Calculations on the (001) facet of LaRhIn2 (space group Cmcm) (7.9 Å thick film) with optB88-vdW (remark: doubtful: it includes the strain energy of another functional's geometry) yield a surface energy γ of 1.17 J m-2.
Calculations on the (100) surface of Fe3Al4 (space group I4/mmm) (7.4 Å film) with HISS (remark: doubtful: the cells may be in different spin or electronic states, so their differences needn't come from the stated change) yield a work function φ of 3.95 eV.
Calculations on the Cd_{Mn} defect in MnFeSn4 (space group I422) (on 1 of 4 sublattice sites) with GGA-PBEsol yield an electronic DOS in a window of about ±0.4 eV centered on the Fermi energy of 0.625 states/eV per atom, a spin polarization near EF of -23.27 %, a total spin magnetic moment of the cell of 10.37 Bohr magnetons and a largest on-site spin moment of 2.288 Bohr magnetons.
Calculations on Li2PtBr6 (space group P-31m) with HSE12s yield a computed band gap Eg of 2.95 eV.